rhombohedral ordered Cd0.25Zn0.75S in R3m, No. 160, at 6 GPa / PBEsol (remark: without LO-TO splitting) / highest zone-center phonon 377 cm-1
tetragonal CaMgPd2Zn in I-4m2, No. 119 / r2SCAN / resistivity times mean free path, ρλ (along c) 13.88 10⁻¹⁶ Ω m²